First-principles data

The (110) surface plane of aluminium antimonide (AlSb) [#216] (19.8 Å thick film) was studied in DFT (r2SCAN), where its electron affinity (EA) equals 4.14 eV. Experimentally, it has an electron affinity of 3.6 eV (single crystal, (110) face, 300 K).
ScInGaAlS₆ [#8] was studied in DFT-PBEsol, where its enthalpy of formation equals -1.02 eV per atom.
A Cd_Tl center in Tl₂BiSbTe₄ [#2] (1 out of 8) was studied in PET-OMAD-S (machine-learned potential), where its ΔE_sub equals 0.33 eV.
A 2D slab of 1T-stannic selenide [#164] (1 ML) was studied in DFT (LDA), where its ionization potential (IP) equals 6.12 eV.
The (001) surface plane of elemental iron (Fe) [#225] (5.1 Å thick film) was studied in EAM (force field), where its E_surf equals 1.49 J/m^2. Experimentally, Fe (δ, Im-3m) has a mean surface energy of 2.08 J/m² (solid at melting point).
A 2D slab of ordered Sn₀.₂₅Ge₀.₂₅Si₀.₅CrSe₃ was studied in DFT-PBE, where its max. atomic spin moment m_s equals 2.868 Bohr magnetons and its alloy formation energy referenced to the corresponding GeCr₂SiSe₆ and SnCr₂SiSe₆ sheets equals 1.067 meV atom⁻¹.
A neutral N vacancy (next to 2 Hf and 3 Mo) in HfMoN2 [P-6m2] (32-atom cell) was studied in DFT-PBEsol, where its average nearest-neighbor outward relaxation at the defect site equals 0.069 angstrom and its maximum displacement of a host atom from its unrelaxed position equals 0.114 angstrom.
A F_C center in Nb₄WCN₄ [#156] (1 out of 4) was studied in DFT-PBEsol, where its density of states within about 0.4 eV of the Fermi energy equals 0.228 states/eV per atom.
Within DFT-PBE, C substituting for N in ZrAlN2 [P-3m1] (12.5% C) is found to have a lattice parameter a of 3.051 angstrom, a lattice parameter c of 5.373 angstrom, a mean dopant–neighbour distance over the 6 closest atoms of 2.212 angstrom and an atomic volume change ΔΩ/Ω_0 of 1.965 %.
Within DFT-PBEsol, the (110) B1 hafnium(IV) carbide surface (9.7 Å thick film) is found to have a density of states within about 0.2 eV of the Fermi energy of 0.313 states/eV per atom.
Within PBE+D3(BJ), an As_Se center (next to 1 Bi and 2 Sb) in BiSbSe₂I₂ [#31] (1 out of 8) is found to have a ΔE_sub of 1.52 eV.
Within DFT-PBEsol, Co substituting for Al in Y3AlO6 [R3] (1 in 4) is found to have a lattice parameter a of 5.532 angstrom, a lattice parameter c of 14.25 angstrom, a mean dopant–neighbour distance over the 6 closest atoms of 2.035 angstrom and an atomic volume change ΔΩ/Ω_0 of 0.986 %.
Within PBE+D3(BJ), a neutral S interstitial in TiMo3S8 [P-6m2] (36-atom cell) is found to have a density of states within about 0.4 eV of the Fermi energy of 0.168 states/eV per atom.
the (001) Sr₂AgO₄ surface [#139] (6.2 Å thick film) was studied in SevenNet-l3i5 (machine-learned potential), where its E_surf equals 0.58 J/m^2.
Within DFT-PBEsol, the (11-20) surface of LaY [R3m] (3.7 Å film) is found to have a WF of 1.88 eV.
Within DFT-PBE, Co4AlFe3 [Im-3m] is found to have a bulk modulus B_0 of 185 GPa.